Simulation summary

Crystal  Space group  System  Theory  Remark  Result
MgAl₂SnO₆  No. 155  -  LDA  -  theoretical minimum direct band gap 1.682 eV
MgHgTe2  R3m  -  PBEsol  -  density ρ 5.865 g/cc; average nearest-neighbor distance ⟨d_NN⟩ 2.798 angstrom; unit-cell parameter a 4.598 angstrom; c-axis lattice parameter 22.28 angstrom; average Hg-site bond length (4 nearest neighbors) 2.821 angstrom
ordered Cd₀.₅Zn₀.₅F₂  No. 65  -  PET-OMat-S (machine-learned potential)  -  volume per atom 14.1 Å^3/atom
TiSiC₂  No. 186  -  PBE  doubtful  reciprocal of the direction-averaged inverse hole effective mass 1.630 mₑ
BaSrHfTiO6  F-43m  -  PBE  -  theoretical VBM–CBM gap 2.55 eV
KScTi₂O₆  No. 123  -  r2SCAN  -  reciprocal of the direction-averaged inverse hole effective mass 1.399 mₑ
ordered BaZr₀.₅Hf₀.₅O₃  No. 123  relaxed from Pmmm  SCAN  -  theoretical VBM–CBM gap 3.73 eV
PbGe₃  No. 156  -  SevenNet-l3i5 (machine-learned potential)  without LO-TO splitting  highest phonon wavenumber at q = 0 (without LO–TO splitting) 216 1/cm